Task: estimate the HSE06 result for wurtzite AlN alloyed with Mg and V at 33.3% and 16.7% of the cation sites, respectively (0 GPa, Al₂₄Mg₁₆V₈N₄₈ quasirandom supercell, single configuration, one polar domain) (remark: the same calculation in r2SCAN+rVV10 missed its lab check; functionals disagree widely).
Answer: piezoelectric strain constant d33 16.4 pm/V and piezoelectric strain coefficient d33,f of a laterally clamped film, along c 10.57 pm/V

Q: What does r²SCAN+rVV10 give for wurtzite AlN alloyed with Mg and Sn at 25% and 25% of the cation sites, respectively (0 GPa, Al₂₄Mg₁₂Sn₁₂N₄₈ quasirandom supercell, single configuration, one polar domain) (remark: this method missed its lab check)?
A: The piezoelectric strain constant d33 is 8.1 pm/V, the piezoelectric strain constant d31 is -3.4 pm/V, the piezoelectric strain constant d15 is -4.6 pm/V and the piezoelectric strain coefficient d33,f of a laterally clamped film, along c is 5.76 pm/V.